DFT results

ordered Sn0.25Si0.75O2 (Fmm2), at 4 gigapascals by SevenNet-l3i5 (machine-learned potential) → mean atomic volume 19.4 Å3/atom
Cu2S (P43212), +0.5% axial strain in the [110] direction by DFT-r2SCAN (remark: without LO-TO splitting) → top zone-centre optical mode 323 cm^-1